DFT results

Calculations on Zn5Ag2Cu (space group I4/mmm) with DFT-r2SCAN yield a ρλ along the worst axis of 10.8 ×10⁻¹⁶ Ω m².
With DFT-r2SCAN, we obtain for Pd2AgAu (space group P4/mmm) a ρλ along the worst axis of 11.2 ×10⁻¹⁶ Ω m².
With DFT-r2SCAN, we obtain for Li15MgCd4 (space group P4/mmm) a ρλ along the worst axis of 14.0 ×10⁻¹⁶ Ω m² and a transport spin polarisation of 12 %.
With DFT-r2SCAN, we obtain for Sc6CP2Se3 (space group C2/m) a ρλ along the worst axis of 30.5 ×10⁻¹⁶ Ω m².
Calculations on Bi2ZnAgBa (space group I-4m2) with r²SCAN+rVV10 yield a ρλ along the worst axis of 31.6 ×10⁻¹⁶ Ω m².
Calculations on AlGa2Ca2 (space group C2/m) with DFT-r2SCAN yield a ρλ along the worst axis of 49.5 ×10⁻¹⁶ Ω m².
With DFT-r2SCAN, we obtain for SnPd2Mg8 (space group C2/m) a ρλ along the worst axis of 21.8 ×10⁻¹⁶ Ω m².
Calculations on ordered TiNiCuGa0.5Al0.5 (space group P-4m2) with DFT-r2SCAN yield a ρλ along the worst axis of 17.3 ×10⁻¹⁶ Ω m².